DFT results

## CH3C(CH2)CH3 adsorbed on Si-terminated tetragonal WSi2(112) precovered with 14.5 Si per nm², 1.24 nm² cell
rev-vdW-DF2 results
remark: the surface itself rearranges; an adsorbed state may be short-lived; the search may have missed a lower arrangement of the layer
minimum bond length from adsorbed-species carbon to surface silicon: 1.93 Å
d_max(C-C) within the adsorbate: 1.57 Å

## CH2 adsorbed on Si-terminated Mo3Si(110) precovered with 7.4 CH3 per nm², 1.35 nm² cell
rev-vdW-DF2 results
remark: the layer rearranges into a lower form than its reference
minimum bond length from adsorbed-species carbon to surface silicon: 2.00 Å
minimum bond length from adsorbed-species carbon to surface molybdenum: 2.17 Å
minimum bond length from adsorbed-species hydrogen to surface molybdenum: 1.90 Å
longest intra-adsorbate C-H bond length: 1.19 Å